First-principles data

Formula; Symmetry; Method; avg. Im ε_inter for λ from 800 to 2500 nm
tetragonal La2NiRuB2N2; P-4m2; DFT-r2SCAN; 14
orthorhombic Zr2NiP; Amm2; DFT-r2SCAN; 31
tetragonal LaFe2GeSi; I4mm; DFT-r2SCAN; 26
monoclinic TiNb5C5; C2/m; DFT-r2SCAN; 34
tetragonal TiRh2Pd; P4/mmm; DFT-r2SCAN; 37
monoclinic Sc4SiPTe2; P2/m; DFT-r2SCAN; 6.2
orthorhombic Ba2Rh2Zn; Immm; DFT-r2SCAN; 24
rhombohedral Sc4Ni2PdZn; R-3m; DFT-r2SCAN; 16
tetragonal MgAu5Ga; P4/mmm; DFT-r2SCAN; 32
monoclinic La3Ru2Al3; C2/m; DFT-r2SCAN; 38
hexagonal Sc4CuC2Sb; P-6m2; DFT-r2SCAN; 21
BaPtZn3; Imma; DFT-r2SCAN; 29